compound & system & theory & remark & result \\
\hline
gas-phase reaction Al(CH2CHCH2)I2 → Al(CH2CHCH)I + HI & - & transition-state theory on ωB97M(2)//PBE0-D3(BJ) with Lindemann falloff & the same calculation in ωB97M-V missed its lab check on main-group rates; the saddle lies below the separated products & log10(k/s⁻¹) at 300 °C and 100 Pa N$_2$ -7.1 \\
inward diffusion of F at the Al/Rh-terminated RhAl(110) surface & 1.3 F atoms/nm², from its most stable site on the surface to that 2.15 to 4.3 Å deep & r2SCAN+rVV10 + harmonic transition-state theory on rescaled rev-vdW-DF2 geometries and vibrations & not checked against measurements; has an imaginary mode, so a lower structure may lie near & log₁₀ rate constant (s⁻¹) at 200 °C -43.5; log₁₀ rate constant (s⁻¹) at 300 °C -33.9; log₁₀ rate constant (s⁻¹) at 400 °C -27.2 \\
amorphous silicon oxycarbide with 9% C and no H (modelled as Si42C10O64) & reaction Si-O + HF → Si-F + H-O of one molecule with one Si-O bond, at one 1.67 Å bond picked for a low transition state, with the attacked Si bonded to 4 O, and the leaving O to 2 Si at an angle of 133° to the bond & transition-state theory on r2SCAN+rVV10 & not checked against measurements; the glass is a bond-switching model; may be several orders of magnitude too high; no tunnelling or back reaction & base-10 logarithm of the unimolecular rate constant in s⁻¹ for reaction of the pre-reactive complex at 25 °C 2.7; log10 of the reaction rate per bond in s⁻¹ at 25 °C, in equilibrium with the gas at 1 bar 2.7 \\
gas-phase reaction Al(N(CH3)2)2(dmap) → AlH(N(CH3)2)(dmap) + CH3NCH2 & dmap: 1-dimethylamino-2-propoxide & transition-state theory on CCSD(T)//PBE0-D3(BJ) with Lindemann falloff & the same calculation in ωB97M-V missed its lab check on main-group rates & log10(k/s⁻¹) at 300 °C and 100 Pa N$_2$ -7.0 \\
silicon-rich hydrogenated amorphous silicon nitride (SiN:H) with 13% H (modelled as Si52N56H16) & reaction Si-H + HF → Si-F + H2 of one molecule with one Si-H bond, at one 1.47 Å bond picked as typical, with the attacked Si bonded to 1 H and 3 N, and the leaving H to 1 Si & transition-state theory on r2SCAN+rVV10 & not checked against measurements; the glass is a bond-switching model; may be several orders of magnitude too high; no tunnelling or back reaction & base-10 logarithm of the unimolecular rate constant in s⁻¹ for reaction of the pre-reactive complex at 25 °C -1.0; log10 of the reaction rate per bond in s⁻¹ at 25 °C, in equilibrium with the gas at 1 bar -11.5 \\
outward diffusion of S at the Al/Sc-terminated Al3Sc(111) surface & 1.1 S atoms/nm², from its most stable site 2.15 to 4.3 Å deep to that up to 2.15 Å deep & r2SCAN+rVV10 + harmonic transition-state theory on rescaled rev-vdW-DF2 geometries and vibrations & not checked against measurements; metastable, as a structure with a displaced host atom lies over 1 eV lower; the saddle leads to a state with a displaced host atom & log₁₀ rate constant (s⁻¹) at 200 °C 9.9; log₁₀ rate constant (s⁻¹) at 300 °C 10.4; log₁₀ rate constant (s⁻¹) at 400 °C 10.8 \\
fluorosilicate glass (SiOF) with 7% F (modelled as Si36F8O68) & reaction Si-O + H2 → Si-H + H-O of one molecule with one Si-O bond, at one 1.62 Å bond picked as typical, with the attacked Si bonded to 4 O, and the leaving O to 2 Si at an angle of 128° to the bond & transition-state theory on r2SCAN+rVV10 & not checked against measurements; the glass is a bond-switching model; may be several orders of magnitude too high; a higher saddle may lie on the way; no tunnelling or back reaction & base-10 logarithm of the unimolecular rate constant in s⁻¹ for reaction of the pre-reactive complex at 25 °C -38.9; log10 of the reaction rate per bond in s⁻¹ at 25 °C, in equilibrium with the gas at 1 bar -40.0 \\
hydrogenated amorphous silicon carbonitride (SiCN:H) with 39% H (modelled as Si36N22C28H54) & reaction Si-C + CH3OH → Si-OCH3 + H-C of one molecule with one Si-C bond, at one 1.87 Å bond picked as typical, with the attacked Si bonded to 1 N and 3 C, and the leaving C to 2 H and 2 Si at angles of 105°, 113° and 117° to the bond & transition-state theory on r2SCAN+rVV10 & not checked against measurements; the glass is a bond-switching model; may be several orders of magnitude too high; no tunnelling or back reaction & base-10 logarithm of the unimolecular rate constant in s⁻¹ for reaction of the pre-reactive complex at 25 °C -36.1; log10 of the reaction rate per bond in s⁻¹ at 25 °C, in equilibrium with the gas at 1 bar -36.2 \\
the gas-phase reaction Al(dmap)(CH3)2 → Al(CH3N(CH2)CH2CH(CH3)O)(CH3) + CH4 & dmap: 1-dimethylamino-2-propoxide & transition-state theory on r2SCAN-D4//PBE0-D3(BJ) with Lindemann falloff & the same calculation in ωB97M-V missed its lab check on main-group rates & log10(k/s⁻¹) at 300 °C and 100 Pa N$_2$ -7.6 \\
gas-phase reaction Ti(N(CH3)2)4 → Ti(CH3NCH2)(N(CH3)2)2 + HN(CH3)2 & - & transition-state theory on ωB97M(2)//PBE0-D3(BJ) with Lindemann falloff & the same calculation in ωB97M-V missed its lab check on main-group rates; the saddle lies below the separated products & log10(k/s⁻¹) at 300 °C and 100 Pa N$_2$ -0.7 \\
outward diffusion of H at the Mo(110) surface & 1.8 H atoms/nm², from its most stable site 2.15 to 4.3 Å deep to that up to 2.15 Å deep, no tunneling & r2SCAN+rVV10 + harmonic transition-state theory on rescaled rev-vdW-DF2 geometries and vibrations & - & log₁₀ rate constant (s⁻¹) at 200 °C 9.4; log₁₀ rate constant (s⁻¹) at 300 °C 10.1; log₁₀ rate constant (s⁻¹) at 400 °C 10.6 \\
F diffusion from a deeper to a shallower site at Al/Ir-terminated IrAl(110) & F areal density 2.0 nm⁻², from the energetically preferred site 2.15–4.3 Å below the surface to that in the top 2.15 Å & BEEF-vdW + harmonic transition-state theory on rescaled rev-vdW-DF2 geometries and vibrations & not checked against measurements; almost no barrier, so only a formal rate & log₁₀ rate constant (s⁻¹) at 200 °C 12.4; log₁₀ rate constant (s⁻¹) at 300 °C 12.5; log₁₀ rate constant (s⁻¹) at 400 °C 12.5 \\